Calculated properties

* BaAg2TiF8 (P2/m), +0.75% (100) biaxial strain: PBEsol energy relative to the unstrained cell 0.366 meV/atom, mean in-plane stress, positive in tension 0.543 GPa
* Ga5P4Sb (I-4): PBEsol (remark: doubtful) mean electron effective mass 0.29 m_e
* Hf2AlN (C2/m): rev-vdW-DF2 density of states within about 0.4 eV of the Fermi level 0.357 states/eV per atom
* R-Nb2O5 (C2/m): PBEsol static dielectric constant 24.7; vs observed: Nb2O5 (amorphous): static permittivity 40
* Sn2HfSiO6 (R3): rVV10 formation energy -2.40 eV/atom
* Al3NP2 (C222): r²SCAN+SOC hole mass (harmonic mean over directions) 0.516 m_e
* HgMg3SeTe3 (P3m1): HSE06 (remark: without LO-TO splitting) highest zone-center phonon frequency 298 cm-1
* SrCu2O2 (I41/amd), uniaxially strained by -1% along [001]: PBEsol energy relative to the unstrained cell 0.649 meV/atom, uniaxial stress, positive in tension -1.462 GPa